DFT results

PBEsol on r2SCAN+rVV10 geometries gives a shorted capacitor of polar (Pca21) HfO2 (111) between Ru(0001) electrodes (6 cation planes thick, hcp Ru strained to fit the film, abrupt single-domain model, polarization counted from cubic fluorite, with 1/2 O removed and 1/2 F added for each outermost cation at its top interface, polarized away from the top interface) (remark: not checked against measurements; includes any change in the interface's reconstruction) an energy change from the stoichiometric interface (relative to O2 and F2 at 0 K, uncorrected) of 0.08 eV per O replaced. PBEsol with a finer k-mesh on r2SCAN+rVV10 geometries gives a shorted capacitor of polar (Pca21) ZrO2 (001) between Ti-ended TiN(111) electrodes (8 cation planes thick, rock-salt TiN strained to fit the film, abrupt single-domain model, polarization counted from cubic fluorite, with 1/2 O removed and 1/2 N added for each outermost cation at its top interface, polarized toward the top interface) (remark: not checked against measurements; includes any change in the interface's reconstruction) an energy change from the stoichiometric interface (relative to O2 and N2 at 0 K, uncorrected) of 1.64 eV per O replaced. r2SCAN+rVV10 predicts that a slab of Pca2_1 Hf0.5Zr0.5O2(111) in contact on both sides with the (111) surface of short-circuited rhodium electrodes (6 cation planes thick, ordered alloy, fcc Rh strained to fit the film, abrupt single-domain model, polarization counted from cubic fluorite, with 1/2 O removed and 1/2 F added for each outermost cation at its top interface, polarized toward the top interface) (remark: not checked against measurements; includes any change in the interface's reconstruction) has an energy change from the stoichiometric interface (relative to O2 and F2 at 0 K, uncorrected) of -0.39 eV per O replaced. PBEsol on r2SCAN+rVV10 geometries predicts that (001)-oriented polar orthorhombic HfO2 (space group Pca2_1) between short-circuited titanium-terminated TiN(111) electrodes (8 cation planes thick, rock-salt TiN strained to fit the film, abrupt single-domain model, polarization counted from cubic fluorite, with 1/2 O removed and 1/2 N added for each outermost cation at its top interface, polarized toward the top interface) (remark: not checked against measurements; includes any change in the interface's reconstruction) has an energy change from the stoichiometric interface (relative to O2 and N2 at 0 K, uncorrected) of 1.63 eV per O replaced. PBEsol on r2SCAN+rVV10 geometries predicts that (001)-oriented polar orthorhombic Hf0.5Zr0.5O2 (space group Pca2_1) between short-circuited titanium-terminated TiN(111) electrodes (8 cation planes thick, ordered alloy, rock-salt TiN strained to fit the film, abrupt single-domain model, polarization counted from cubic fluorite, with 1/2 O removed and 1/2 N added for each outermost cation at its top interface, polarized away from the top interface) (remark: not checked against measurements; the film became distorted at an interface; the reference film became distorted at an interface; includes any change in the interface's reconstruction) has an energy change from the stoichiometric interface (relative to O2 and N2 at 0 K, uncorrected) of 1.88 eV per O replaced. r2SCAN+rVV10 gives an orthorhombic (Pca2_1) ZrO2(111) ferroelectric capacitor with Ru(0001) electrodes at zero bias (6 cation planes thick, hcp Ru strained to fit the film, abrupt single-domain model, polarization counted from cubic fluorite, with 1/2 O removed and 1/2 N added for each outermost cation at its top interface, polarized away from the top interface) (remark: not checked against measurements; includes any change in the interface's reconstruction) an energy change from the stoichiometric interface (relative to O2 and N2 at 0 K, uncorrected) of 2.31 eV per O replaced.